Calculated properties

compound & system & method & strain energy [meV atom⁻¹] & ⟨σ∥⟩ (tension positive) [GPa] \\
\hline
bcc rubidium & +2.4% biaxial strain in the (111) plane, other dimensions held & MACE-MPA-0 (machine-learned potential) & 5.121 & 0.375 \\